With r2SCAN, we obtain for a Zn atom (bonded to 3 O and 1 H; to 4 O without the defect; 1.88 Å from the defect) at an O vacancy holding one H (charge +1; as H on metal; the missing O was bonded to 1 In and 2 Zn; nearest metals Zn at 1.9 Å, Zn at 2.0 Å, In at 2.1 Å, In at 3.3 Å and Ga at 3.4 Å) in amorphous In-Ga-Zn-O (In:Ga:Zn = 3:1:2) (remark: such values missed their lab check; a learned potential made the glass; the sign means little, as η is near 1) a ⁶⁷Zn quadrupolar coupling constant C_Q of 20.9 MHz and a quadrupolar asymmetry parameter η_Q of 0.90.
With optB86b-vdW on r2SCAN geometries, we obtain for Pd diffusion by exchange with a vacancy in MoC (molybdenum monocarbide) (P-6m2, #187) (replacing molybdenum, with a molybdenum-site vacancy as its partner) (remark: not checked against measurements) a solute–vacancy binding enthalpy at 0 K (positive when the pair is bound) of 0.72 eV.
With rev-vdW-DF2//r2SCAN+rVV10, we obtain for a neutral Te atom on Si's site in clean Si(001) (2×1) with two atomic layers of Ge on top (2.36 nm² slab cell) (remark: r2SCAN+rVV10 missed its lab check; may include the trapping of the dopant's carrier) an E_seg(9→3), inter-row site, negative = favourable of -0.84 eV and a segregation energy from layer 9 to layer 6, negative if favorable of -0.17 eV.
With G₀W₀@r2SCAN + r2SCAN relaxation energies, we obtain for a Re substitutional on Si (ReSi) in Si₂CN₄ (silicon carbodiimide nitride) (Aea2, #41) (remark: spin-orbit coupling matters here, and is left out; less sure for a partly filled d or f shell; an unsure finite-size correction; the carriers may be the host's own; a charge may not be stable; the host's gap may be too narrow; not converged with the cell's size; not checked against measurements) a (2−/3−) level relative to the valence band maximum of 5.11 eV.
With HSE06-D3//r2SCAN+rVV10, we obtain for BCl₃-adsorbed fluorinated α-Al₂O₃(1-102) slab with 8.2 terminal and 8.2 bridging F per nm² (molecular adsorption, coverage 0.82 nm⁻²) (remark: not checked against measurements; the surface is metastable, as it has a lower form; a bond of the surface opens) an energy of adsorption, negative when adsorption is favorable of -0.64 eV.
Calculations on a complex of a Si antisite on the Hf site and a Si antisite on the Hf site (SiHf–SiHf) in hafnon (hafnium orthosilicate) (charge +3, C1 symmetry, local vibrational mode: the 4th highest of 4 found about its light atoms, in a phonon gap) with r2SCAN (remark: its lab check passed, but had no case like this; further local modes may be missing; may lie within the host's longitudinal optical band) yield a harmonic wavenumber of 710 cm⁻¹ and a harmonic LVM frequency (²⁸Si → ³⁰Si at both defect Si atoms) of 705 cm⁻¹.
Calculations on F-43m BAs containing 5.7×10²⁰ cm⁻³ of Ge_B defects (1.56% of B sites) (periodically repeated neutral dopants, lattice constants fixed at the undoped r2SCAN values, no SOC) with TASK on r2SCAN geometries (remark: the same calculation in HSE06 missed its lab check) yield a computed change in E_g on adding as many electrons to the undoped host in jellium of -0.010 eV, an electron optical mass in the jellium-doped pure host at equal carrier density of 0.312 mₑ and an unscreened plasma energy E_p of the undoped host with an equal conduction-electron density on a uniform positive background of 1.59 eV.
Calculations on Zr migration by the vacancy mechanism in TiB2 (P6/mmm) (on Ti's site, paired with a vacancy of Ti) with RPBE on r2SCAN geometries (remark: the same calculation in r2SCAN missed its lab check; may not be converged with the cell's size) yield an E_a for diffusion at constant c_v of 6.12 eV.
Calculations on H interstitial near the interface between HfO₂ and Ga-terminated GaAs(001) (4.4 Å into the amorphous HfO2 from interface 2, the lower cation-terminated (001) face of GaAs against HfO2, bonded to 1 O at charge +1, bonded to 2 Hf at charge -1) with TASK (remark: one site in one model; one charge is only metastable; includes a wider rearrangement of the stack; the same calculation in HSE06 missed its lab check) yield an energy of the +1/-1 transition level relative to the valence-band edge of GaAs of 1.57 eV.
Calculations on a Ru substitutional on Ti (RuTi) in tetragonal STO (I4/mcm, #140) (total magnetization (μB): 2 for q = +2, 3 for q = +1) with DD-r2SCAN (remark: a lower electronic state was found; the carrier changes its orbital on the way; depends on the cell's size; may include a distortion of the host itself; such barriers missed their lab check, and real ones can be far lower) yield a classical thermal barrier for electron capture from the 1D configuration-coordinate model, starting charge state +2 of 1.71 eV, a Marcus barrier height for electron trapping at the defect with charge +2 of 1.94 eV and an E_b (Marcus), hole capture, q = +1 of 0.03 eV.
Calculations on Be (beryllium) (P6₃/mmc, #194) (under (0001)[1-100] shear, all other stress components relaxed) with r2SCAN yield a change in volume when sheared to 1.4% strain of 0.0 %, a change in volume when sheared to 3.5% strain of 0.1 %, a change in volume when sheared to 7% strain of 0.2 %, a change in volume when sheared to 10.5% strain of 0.3 %, a change in volume when sheared to 12.2% strain of 0.4 % and a change in volume when sheared to 14% strain of 0.5 %.
With r2SCAN+rVV10, we obtain for the band of the skeletal bend at N bonded to two C, Ga and Hf (mixed with the skeletal bend at Ga bonded to four N; one mode per cell) at the reacting site after the step Hf(NMe2)4 → Hf(NMe2)3* + NMe2* on bare GaN(10-10) (1.0 nm² cell) (remark: not checked against measurements; the product may have lower forms) an IR intensity per cell from the dynamic dipole normal to the surface of 0.0 km/mol.
With r2SCAN+rVV10, we obtain for the reaction Si-O + HBr → Si-Br + H-O of one molecule with one Si-O bond in a-SiOCN (11 at.% H, Si₄₀O₄₀N₁₈C₁₀H₁₄ supercell) (one representative Si–O–Si bridge (angle 120°, bond to be broken 1.62 Å), attacked Si linked to 3 O and 1 N, leaving O to 2 Si, molecule alongside but not yet reacted) (remark: the glass is a bond-switching model) an attacked-Si Bader charge of 3.21 e, a leaving O Bader charge of -1.64 e, a Bader charge of the bromine from the molecule of -0.24 e and a partial charge (Bader) on the transferred H of 0.24 e.
With LAK on r2SCAN geometries, we obtain for an In atom (with a share of the trapped electrons; neighbours O at 2.13, 2.17, 2.24 and 2.40 Å; nearest metal Ga at 2.99 Å; 4.08 Å from the defect) at interstitial H (charge -1; as a hydroxyl; nearest metals In at 2.4 Å, In at 2.5 Å, In at 2.5 Å, In at 2.9 Å and Ga at 3.2 Å) in a-In-Ga-O (cation ratio In:Ga = 2:1) (remark: such values missed their lab check, which had only other elements; a learned potential made the glass; it may ionize in a larger cell; metals trap two of the electrons, and in HSE06 such forms are almost never as stable as charge +1; includes a lasting rearrangement of the glass) a quadrupole coupling constant C_Q of ¹¹⁵In of -259 MHz and a quadrupolar asymmetry parameter η_Q of 0.68.
Calculations on an In atom (bonded to 6 O; 3.78 Å from the defect) at an O vacancy holding one H (charge +1; as H on metal; the missing O was bonded to 2 Ga and 2 Zn; nearest metals Zn at 1.7 Å, Ga at 1.9 Å, Ga at 2.3 Å, Zn at 2.4 Å and Ga at 3.4 Å) in amorphous In-Ga-Zn oxide (In:Ga:Zn = 1:3:2) with r2SCAN (remark: not checked against measurements; a learned potential made the glass; without the cell's charged background, about 0.2 eV higher per unit of positive charge; with the core hole its sign may differ) yield an initial-state In 1s binding energy relative to the average for indium in the defect-free film of 0.05 eV and a change in the atom's initial-state In 1s binding energy on introducing the defect of 0.40 eV.
With HSE06, we obtain for Ag on Ga's site in beta-Ga2O3 (C2/m) (charge +1, spin 1/2, on the Ga site with 6 O at a mean 2.00 Å, about C1 symmetry, nucleus: Ga with 4 O at 1.83 to 1.85 Å, 1.85 Å from the atom with the most spin) (remark: the isotropic part lacks core polarization) a ⁶⁹Ga isotropic hyperfine coupling of -36.7 MHz and a Ga-69 dipolar hyperfine constant A_dip (A∥ = A_iso + 2A_dip) of 2.60 MHz.
Calculations on a surface Zr atom (bonded to 6 O, and to C of the adsorbate; 1.2 Å below the adsorbate-free surface's top heavy atom) beside the adsorbed product of the step O-Zr(NMe2)3* → O-Zr(NMe2)(NMeCH2)* + HNMe2 (earlier: Zr(NMe2)4 binds at O-H and loses NMe2 as HNMe2) on hydroxylated m-ZrO₂(-111) at a bridging OH coverage of 4.5 nm⁻² (adsorbate coverage of 0.75 per nm²) with HSE06 ΔSCF on r2SCAN+rVV10 geometries (remark: its lab check passed, but had no case like this; its calibration, in a metal, may not carry over; the product may have lower forms; less sure for a transition metal in a compound) yield a Zr 3d5/2 BE (vs. E_vac of the adsorbate-free surface, one-point calibration to experiment) of 186.15 eV.
Calculations on Mg on Hf's site next to S on O's site in monoclinic HfO2 (P21/c) (charge +1, spin 1/2, on the O site with 3 Hf at a mean 2.08 Å, about C1 symmetry, nucleus: O with 3 Hf at 2.10 to 2.18 Å and 1 Mg at 2.13 Å, 2.92 Å from the atom with the most spin) with DD-PBE0 on HSE06 geometries (remark: this charge is never the stable one; the sign means little, as η is near 1) yield a ¹⁷O NQCC of 1.22 MHz.
With r2SCAN, we obtain for an O vacancy (charge +1; the missing O was bonded to 2 In, 1 Ga and 1 Zn; nearest metals Zn at 1.9 Å, Ga at 2.0 Å, In at 2.5 Å, In at 2.7 Å and Ga at 3.2 Å) in amorphous In-Ga-Zn-O (In:Ga:Zn = 4:1:1) (remark: not checked against measurements; a learned potential made the glass; the structure isn't a minimum in HSE06; this form is never the stable one in HSE06) a root-mean-square width of the entire electron spin resonance spectrum arising from indium, gallium and hydrogen hyperfine interactions of 46.1 mT, an rms width of the whole ESR spectrum from In, Ga and H hyperfine coupling with the dominant nucleus omitted of 7.7 mT and a spin participation ratio (as a fraction of a cell of about 170 atoms) of 0.048.
With HSE06, we obtain for oxygen interstitial close to the amorphous Al₂O₃/amorphous InGa₃Zn₂O₈ interface (2.2 Å into the amorphous InGa3Zn2O8 from interface 1, bonded to 1 Al + 1 In + 1 Zn at charge +2, bonded to 2 Al + 1 Ga + 1 Zn at charge -2, Fermi level at the VBM of amorphous InGa3Zn2O8, against O2 molecules) (remark: one site in one model; not converged with the cell's size; its depth differs with its charge; not checked against measurements) a formation energy, charge state -1 of 3.78 eV.
Calculations on Al(iPr-amd)(CH3) adsorbed on Al/Cu-terminated η2-CuAl(001) (axes b < c < a) (iPr-amd: N,N'-diisopropylacetamidinate) with optB88-vdW//rev-vdW-DF2 (remark: the same calculation in rev-vdW-DF2 missed its lab check) yield a formation energy relative to Al(s), CH₄(g), NH₃(g) and H₂(g) of 3.99 eV.
Calculations on the band of the rock of OH2 bonded to La (mixed with the wag of OH2 bonded to La; one mode per cell) at the reacting site before the step La-O-H* + HfCl4 → La-O-HfCl3* + HCl (earlier: LaCp3 binds at O-H and loses Cp as CpH, then H2O replaces the grafted group's Cp with OH, releasing CpH (twice)) on α-cristobalite SiO2(101) with 4.9 single silanols per nm² (1.6 nm² cell) with r2SCAN+rVV10 (remark: such values missed their lab check in r2SCAN+rVV10; other bonds also changed, which the equation doesn't show; less sure, as it couples to atoms that were held) yield a harmonic wavenumber of 597 cm⁻¹ and a harmonic band position after H → D exchange of 435 cm⁻¹.
Calculations on aqueous HO₂⁻ oxidizing the Si-Si bond of the silicon model cluster SiH₃-SiH₃ (2 extra explicit H2O, [etchant] = 1 M, multistep oxidation pathway) with PBE0-D3(BJ)/SMD//B3LYP-D4 (remark: this method missed its lab check) yield a Δ‡G at 25 °C (greatest increase from the reactants or any preceding local minimum) of 50.1 kJ/mol and a log₁₀(k_TST/s⁻¹) per bond (25 °C, [etchant] = 1 M) of 4.0.
With rev-vdW-DF2, we obtain for P(ads) on the Rh (111) facet (lowest-energy site at a coverage of 1.8 P/nm²) a height of the phosphorus atom over the uppermost atoms of the pristine surface of 1.62 Å, a nearest P–Rh separation of 2.25 Å and an AIM atomic charge q_P of 0.20 e.